Calculated properties

compound, theory, remark, Gibbs energy of reaction at 100 °C and 1 bar [kJ/mol], Gibbs energy of reaction at 200 °C and 1 bar [kJ/mol], Gibbs energy of reaction at 300 °C and 1 bar [kJ/mol], Gibbs energy of reaction at 400 °C and 1 bar [kJ/mol]
the gas-phase ligand exchange Pt(MeCp)(CH3)3 + SiH2Cl2 → Pt(MeCp)(CH3)2Cl + SiH2ClCH3, ωB97M-V//ωB97X-D3(BJ), not checked against measurements, 11.0, 10.1, 9.1, 8.0